When the CH₃CHCH₂ adsorbate on the Co/Si-terminated CoSi(100) facet is calculated with optB88-vdW//rev-vdW-DF2 (remark: the same calculation in rev-vdW-DF2 missed its lab check on binding energies), the harmonic free energy of adsorption at 10 Pa (200 °C) is 0.02 eV, the harmonic free energy of adsorption at 10 Pa (300 °C) is 0.29 eV and the harmonic free energy of adsorption at 10 Pa (400 °C) is 0.55 eV.

When the reaction O-H* + Ru(EtCp)2 → O-Ru(EtCp)* + EtCpH (Ru(EtCp)2 = bis(ethylcyclopentadienyl)ruthenium) at a full inhibitor layer of 2,2,6,6-tetramethyl-3,5-heptanedione (enol) (bound by Hthd + OH* → C11H19O2* + H2O; 1.4 per nm²), less one molecule per cell, on amorphous SiO2 with 4.1 OH per nm² (1.45 nm² cell) is calculated with HSE06-D3(BJ)//r2SCAN+rVV10 (remark: not checked against measurements; one patch of a glass that a learned potential made; the slab has a lower form), the transition-state energy (relative to the separated reactants) is 0.78 eV, the activation barrier (from the adsorbed state) is 1.87 eV, the reaction energy (from the separated reactants to the adsorbed products) is -0.07 eV and the reaction energy (from the separated reactants to the separated products) is 1.82 eV.

When polar orthorhombic (Pca21) HfO₂ with Al on 6.25% of the cation sites and Ta on 6.25% of the cation sites (zero external stress, single Hf₂₈Al₂Ta₂O₆₄ SQS cell, lowest-lying free (unconstrained) switching path found, 32-f.u. cell) is calculated with DFT-PBEsol (remark: not checked against measurements), the switching barrier is 39.1 meV per formula unit.

When the gas-phase dissociation Sn(iPr)(NMe2) → Sn(NMe2) + iPr is calculated with B2GP-PLYP-D3(BJ)//ωB97X-D3(BJ) (remark: not checked against measurements), the bond dissociation energy at 0 K is 2.06 eV.

When the ligand transfer O* + Htfac → O-H* + tfac* (tfac = trifluoroacetylacetonate), which hands tfac to a top In atom (originally bonded to 5 O) on bare bixbyite-type In₂O₃(111) (A = 1.78 nm² per surface cell) is calculated with r2SCAN+rVV10 (remark: not checked against measurements; no saddle was found; the barrier from the intact adsorbed state is unknown), the activation barrier (from the start of the path) is 0.00 eV.

We ran DFT-r2SCAN on an In atom (bonded to 6 O; 3.80 Å from the defect) at an O vacancy (charge +2; the missing O was bonded to 1 In and 3 Zn; nearest metals Zn at 2.0 Å, Zn at 2.2 Å, Zn at 2.5 Å, In at 2.6 Å and Zn at 3.4 Å) in amorphous In-Zn oxide (In:Zn = 1:1) (remark: not checked against measurements; a learned potential made the glass; without the cell's charged background, about 0.2 eV higher per unit of positive charge; with the core hole its sign may differ) and found that its initial-state In 1s binding-energy shift (relative to its element's mean in the defect-free film) is -0.04 eV and its initial-state In 1s binding-energy shift (relative to the same atom without the defect) is -0.08 eV.

When the reaction N(surface) + 2 H2O(g) → 2 O(surface) + NH3(g) + 1/2 H2(g) on TiN(100), starting from the clean surface, with 1.4 N per nm² each exchanged for 2 O (A = 0.71 nm² per surface cell) is calculated with r2SCAN+rVV10 (remark: not checked against measurements; a rebuilt layer, which a real surface needn't reach), the mean reaction energy (from zero up to this coverage) is -1.57 eV.

We ran transition-state theory on HSE06-D3(BJ)//r2SCAN+rVV10 on the reaction Mo(CO)6 → Mo(CO)5* + CO at a full inhibitor layer of CF3COOH (bound by CF3COOH + NH2* → C2O2F3* + NH3; 3.4 per nm²) on amorphous Si3N4 with 4.3 NH2 and 4.3 NH per nm² (1.16 nm² cell, gas at 10 Pa) (remark: not checked against measurements; from a constrained structure, not a true saddle; its edge-sharing tetrahedra may be unusually reactive; one patch of a glass that a learned potential made; the slab has a lower form; with estimated vibrations) and found that its log10 of the rate constant of the reaction from the adsorbed state in s⁻¹ (250 °C) is -6.8.